| Crystal | System | Functional | Remark | Result |
|---|---|---|---|---|
| a-SiO2 slab with 4.1 surface OH per nm² | reaction O-H* + SiMe(NMe2)3 → O-SiMe(NMe2)2* + HNMe2 (SiMe(NMe2)3 = tris(dimethylamino)(methyl)silane), 1.45 nm² cell | ωB97M-V//r2SCAN+rVV10 | not checked against measurements; one patch of a glass that a learned potential made; the slab has a lower form | ΔEr for forming the adsorbed products from the non-interacting reactants -1.66 eV; overall reaction energy, separated reactants to separated products -1.34 eV; by-product desorption energy 0.32 eV |
| the gas-phase dissociative ionization e⁻ + PMe2(OtBu) → PMe2 + OtBu⁺ (rearranged) + 2 e⁻ | - | ωB97M-V//ωB97X-D3(BJ) | not checked against measurements | thermodynamic energy threshold E_thr at 0 K 9.53 eV |